Simulation summary

Q: What does PBEsol on r2SCAN geometries give for Au migration by the interstitial mechanism in Ti2AlN in P63/mmc (remark: not checked against measurements)?
A: The migration barrier within the (001) plane is 0.16 eV and the transition-state solution energy of Au, highest saddle, vs. elemental bulk Au is 1.63 eV.

Q: What does DFT-HSE06 give for an As vacancy in the interfacial region of pseudomorphic In0.5Ga0.5P on GaAs(001) (4.9 Å into the GaAs from interface 1, at a site bonded to 4 Ga) (remark: one site in one model; the defect moves or rebonds away from this site; not converged with the cell's size; this method missed its lab check)?
A: The effective correlation energy U_eff at charge state -1 is 0.52 eV and the effective correlation energy U_eff at charge state -2 is -0.45 eV.

Q: What does RPBE give for In at the (11-22)[1-100] symmetric tilt grain boundary in hcp Ru (one solute atom per 0.95 nm²) (remark: the same calculation in r2SCAN missed its lab check)?
A: The min E_seg vs. substitutional solute in bulk Ru (E_seg < 0: segregation favored) is -0.57 eV.

Task: estimate the DFT-r2SCAN result for V_O–N complex near the a-La2O3/a-SiO2 interface (1.8 Å into the amorphous La2O3 from interface 1) (remark: one site in one model; the defect moves or rebonds away from this site; a lower structure may be missing; not checked against measurements).
Answer: reaction energy of passivation with N2 as the atomic reservoir, E_F at midgap of amorphous La2O3 (negative if exothermic) 1.80 eV and passivation reaction energy at the midgap Fermi level of amorphous La2O3, NH3 consumed and 3/2 H2 formed (negative if exothermic) 2.79 eV